Computed values

Task: estimate the PBEsol result for trigonal WTiN2 (P3m1) (on the lattice of WMoN2).
Answer: DOS at EF 0.506 states/eV per atom